First-principles data

Q: What does r²SCAN+rVV10 give for an Al atom (in C4H10AlO; bonded to O and C, and to 2 O of the surface) of the adsorbed product of the step O-H* + AlMe2(OiPr) → O-AlMe(OiPr)* + CH4 on (-111)-oriented monoclinic HfO2 with a hydroxylated surface holding 2.3 terminal OH, 2.3 bridged OH and 2.3 H2O per square nanometre (θ = 0.76 nm⁻²) (remark: the product may have lower forms)?
A: The r(Al-O) is 1.80 Å, the r(Al-C) is 1.96 Å, the min. Al-O bond length (to surface) is 1.79 Å, the length of the longest bond from aluminum to surface oxygen is 1.82 Å and the z − z(top heavy atom of the adsorbate-free surface) is 0.7 Å.

Task: estimate the r²SCAN result for a nearest-neighbor Al_In–Mo_In pair in cubic In2O3 (q = +3, point group C1) (remark: the structure may be metastable in r2SCAN; further local modes may be missing).
Answer: shortest Al–O bond length at the defect 1.860 Å and total spin moment m_spin 0 μ_B

Task: estimate the HSE06 at r²SCAN's lattice result for Al on Sc's site next to a vacancy of O in cubic Sc2O3 (Ia-3) (charge +1, C1 symmetry).
Answer: shortest Al–O bond length at the defect 1.838 Å